First-principles data

When gaseous MoCp(CO)(NO) is calculated with ωB97M-V//ωB97X-V, the ground-state spin multiplicity is 1.
We ran RPBE on a single Cu adatom on Ta(110) with Zn in a quarter of its top layer (remark: the same calculation in r2SCAN+rVV10 missed its lab check on metal adatoms; the added element's arrangement is assumed) and found that its adsorption energy from the free atom (negative if bound) is -3.096 eV.
When Li<sub>3</sub>Ga<sub>2</sub> (space group R-3m, #166) (after r2SCAN structural relaxation) is calculated with LAK + Boltzmann transport with a constant mean free path (remark: the same calculation in r2SCAN missed its lab check), the ordinary weak-field Hall coefficient at 295 K (negative if electron-like) (field along a) is 2.01 ×10⁻¹⁰ m³/C, the ordinary weak-field Hall coefficient at 295 K (negative if electron-like) (field along c) is 5.52 ×10⁻¹⁰ m³/C and the ordinary weak-field Hall coefficient at 295 K (negative if electron-like) (averaged over directions) is 3.18 ×10⁻¹⁰ m³/C.
When one CH4 molecule in hydrogen-free silicon oxycarbide glass with 9 atomic percent carbon (simulated as Si<sub>42</sub>C<sub>10</sub>O<sub>64</sub>) (at the migration bottleneck of one glass model, inside a ring with 8 Si, 2 C and 6 O members, centred 1.42 Å from the nearest atom before gas insertion, tightest contact 2.03 Å from guest H to host O) is calculated with rev-vdW-DF2 on r2SCAN+rVV10 geometries (remark: not checked against measurements; the glass is a bond-switching model), the barrier to permeation (highest point of the easiest path through the glass, relative to the free gas) is 4.50 eV and the barrier to diffusion (highest point of the easiest path through the glass, relative to the lowest site) is 4.87 eV.
We ran RPBE//rev-vdW-DF2 on the surface reaction SiF<sub>3</sub>CH<sub>3</sub>(ads) → SiF<sub>2</sub>CH<sub>3</sub>(ads) + F(ads) on C49-TiSi<sub>2</sub>(021) with Si termination (lattice parameters a < c < b) (remark: DFT didn't follow the whole path) and found that its activation barrier from the adsorbed reactant is 1.07 eV and its energy of the transition state relative to the gas-phase reactant is 1.13 eV.
When the CH<sub>2</sub>CHCC adsorbate on Cu(111) is calculated with r2SCAN+rVV10//rev-vdW-DF2 (remark: the same calculation in rev-vdW-DF2 missed its lab check), the formation energy (against CH4(g) and H2(g)) is 6.50 eV.
When gaseous Al(SiH3) (name: (silyl)aluminium) is calculated with ωB97X-D3(BJ), the Al-Si distance is 2.544 Å.
When the gas-phase reaction SiH3OCH(CH3)2 → SiHOCH(CH3)2 + H2 is calculated with transition-state theory on r2SCAN-D4//PBE0-D3(BJ) with Lindemann falloff (remark: the same calculation in ωB97M-V missed its lab check on main-group rates), the log10 of the rate constant in s⁻¹ (300 °C, in 100 Pa of N2) is -9.4.
We ran r2SCAN with semicore states on an O atom (bonded to 2 In and 1 Ga at 1.80 to 2.12 Å) (the lower in coupling of 2 such) in a-In–Ga–Zn–O with cation ratio In:Ga:Zn = 2:2:1 (pristine, quenched model 2) (remark: such values missed their lab check; a learned potential made the glass) and found that its quadrupole coupling C_Q of ¹⁷O is -3.73 MHz.
When HNMe2 adsorbed on α-cristobalite SiO2(101) with 4.9 F per nm² (coverage 0.61 per nm², intact) is calculated with r2SCAN+rVV10, the deformation energy of the surface is 1.26 eV, the deformation energy of the adsorbate is 0.05 eV, the interaction energy of the deformed adsorbate and surface is -2.01 eV and the nonlocal dispersion term of the adsorption energy is -0.24 eV.
We ran r2SCAN-D4//ωB97X-D3(BJ) on the gas-phase dissociative ionization e⁻ + CuBr → Cu + Br⁺ + 2 e⁻ (remark: not checked against measurements; includes a large, rough spin-orbit shift) and found that its thermochemical threshold energy at 0 K is 15.15 eV.
We ran HSE06 on r2SCAN geometries on the coherent twin boundary on (111) in InAs (space group F-43m) (a rotation twin, under 2% compressive biaxial strain in the plane, repeated every 36 Å) (remark: not checked against measurements; a shift away from the gap comes only from the repetition) and found that its theoretical band gap narrowing is -0.003 eV, its valence band edge relative to the perfect crystal's is 0.005 eV and its conduction band edge relative to the perfect crystal's is 0.008 eV.
We ran ωB97X-D3(BJ) on the transition structure for gas-phase silyl-group transfer between PtCl2(CO)2 and Si2H6 to form Pt(SiH3)Cl(CO)2 and SiH3Cl (singlet path, step 1 of 2) and found that its Pt-Cl distance (bond that the reaction breaks) is 2.37 Å, its Pt-Cl Mayer bond order (bond that the reaction breaks) is 0.72, its Si-Si distance (bond that the reaction breaks) is 2.47 Å, its Si-Si Mayer bond order (bond that the reaction breaks) is 0.86, its Pt-Si distance (bond that the reaction forms) is 2.71 Å and its Pt-Si Mayer bond order (bond that the reaction forms) is 0.19.
When polar Pca2₁ ZrO<sub>2</sub> containing Y on 6.25% of cation sites together with compensating O-site vacancies on 1.56% of O sites (cell and ions relaxed to zero stress, single Zr<sub>30</sub>Y<sub>2</sub>O<sub>63</sub> SQS cell) is calculated with DFT-LDA (remark: not checked against measurements), the Hill bulk modulus is 220 GPa and the Hill shear modulus is 100 GPa.
When an S atom (bonded to 2 H, and to 2 Mo of the surface) of intact adsorbed H2S on clean (110) surface of molybdenum (areal coverage of 0.89 per square nanometer) is calculated with r2SCAN+rVV10 (remark: at best metastable, as a reacted form is lower), the bond length S-H is 1.36 Å, the bond length S-Mo (to the surface) is 2.45 Å and the height above the adsorbate-free surface's top heavy atom is 2.1 Å.
When a single iridium adatom on Ir(111) under a 1.5% biaxial compressive strain is calculated with r2SCAN+rVV10 (remark: this method missed its lab check on metal adatoms), the adsorption energy from the free atom (negative if bound) is -5.277 eV.
We ran DD-PBE0 on HSE06 geometries on W<sub>i</sub> in monoclinic HfO<sub>2</sub> (space group P2<sub>1</sub>/c, #14) (charge +1, spin 1/2, about C1 symmetry, nucleus: O with 4 Hf at 2.15 to 2.42 Å and 1 W at 2.20 Å, 2.2 Å from the atom with the most spin) and found that its isotropic ¹⁷O hyperfine coupling a is -5.92 MHz, its axial ¹⁷O hyperfine coupling b (A∥ = a + 2b) is -3.07 MHz, its quadrupole coupling eQVzz/h of ¹⁷O is -2.41 MHz and its net spin on the atom (in its Voronoi cell) is 0.029 electrons.
When an H atom (neighbours Ga at 1.67 Å (which has 3 O), Zn at 1.97 Å (3 O), In at 2.27 Å (4 O); nearest O at 2.70 and 2.80 Å) at an O vacancy holding two H (charge +2; as one H on metal and a hydroxyl; the missing O was bonded to 2 In, 1 Ga and 1 Zn; nearest metals Ga at 1.9 Å, Zn at 2.1 Å, In at 2.3 Å, In at 2.5 Å and Zn at 3.3 Å) in a-InGaZnO<sub>4</sub> (cooling rate 3 K/ps) is calculated with HSE06 on r2SCAN geometries (remark: such values missed their lab check, which had only other elements; a learned potential made the glass), the quadrupole coupling C_Q of ²H is 0.052 MHz and the field-gradient asymmetry η is 0.36.
We ran HSE06 hybrid DFT on the nickel–vacancy pair moving on the zinc sublattice in wurtzite ZnO (space group P6<sub>3</sub>mc, #186) (path: the lowest for long-range travel within one plane, charge -2) (remark: not checked against measurements) and found that its migration barrier is 1.12 eV.
When a free-standing (010) film of 8 cation layers cut from monoclinic (P21/c) Hf0.5Zr0.5O2 (Hf and Zr in alternate planes, bare) is calculated with r2SCAN+rVV10 (remark: not checked against measurements), the mean bond length of O bound to 2 cations (at the face with the lower vacuum level) is 1.98 Å, the mean Bader charge of O bound to 2 cations (at the face with the lower vacuum level) is -1.24 e, the mean bond length of O bound to 4 cations (at the face with the lower vacuum level) is 2.23 Å and the mean Bader charge of O bound to 4 cations (at the face with the lower vacuum level) is -1.37 e.
We ran PBE0-D3(BJ)//ωB97M-V on the gas-phase reaction Ge(acac)2 + H2O → Ge(OH)(acac) + Hacac (acac: acetylacetonato) (remark: not checked against measurements; the barrier from the reactants' complex may be much higher) and found that its activation enthalpy at 298 K (one step, from separated reactants) is 23.0 kJ/mol.
When initially clean bixbyite In<sub>2</sub>O<sub>3</sub>(111) after adsorption of 0.6 HCl/nm² (in-plane supercell area: 1.78 nm2) is calculated with r2SCAN+rVV10, the mean Bader charge (added H bonded to 1 O) is 0.59 e and the mean H-O bond length (added H bonded to 1 O) is 0.964 Å.
We ran DD-PBE0 on HSE06 geometries on Mg on Si's site in β-Si3N4 (space group P63/m) (charge -1, spin 1/2, about Cs symmetry, nucleus: Si with 4 N at 1.73 Å, 4.17 Å from the atom with the most spin, mean of 2 alike) (remark: the isotropic part lacks core polarization) and found that its isotropic ²⁹Si hyperfine coupling a is 0.91 MHz and its axial ²⁹Si hyperfine coupling b (A∥ = a + 2b) is -0.23 MHz.
We ran transition-state theory on optB88-vdW//r2SCAN+rVV10 on tetrakis(tert-butoxo)hafnium adsorbed on a full inhibitor layer of acetic acid (bound by AcOH → C2H3O2* + ½ H2; 7.4 per nm²) on bare tungsten(110) (1.48 nm² periodic slab model) (remark: not checked against measurements; with estimated vibrations) and found that its log10 of the rate constant of molecular desorption in s⁻¹ (150 °C) is 10.0 and its log10 of the rate constant of molecular desorption in s⁻¹ (250 °C) is 12.1.